DFT results

[r2SCAN+rVV10] aminated monoclinic HfO2 (001), bearing 3.8 bridging NH2 per nm² and 3.8 bridging OH per nm², etch step *Hf + *OH + HBr(g) → *Hf-Br + H2O(g) (HBr turning OH into H2O), 1.06 nm² surface cell (remark: the surface is metastable, as it has a lower form): r(Hf-Br) at the TS, bond formed = 3.31 Å, r(O-H) at the TS, bond formed = 1.41 Å, Br-H separation at the saddle point (bond broken in the reaction) = 1.58 Å, r‡(O-Hf), shorter of two cleaved bonds = 2.22 Å, O–Hf distance at the saddle point, longer of two bonds broken by the reaction = 2.25 Å, lower bound on the imaginary frequency of the first-order saddle point = 256 cm^-1